Calculated properties

Crystal	Symmetry	Case	Method	Result
Ni6InAs	P4/mmm	-1.5% biaxial strain in the (001) plane	MACE-MPA-0 (machine-learned potential)	volume 12 Å³ per atom
In2 N3 Y1	C2/c	-	PET-OMat-S (machine-learned potential)	lowest optical phonon at the zone centre (negative if imaginary) 109.0 cm⁻¹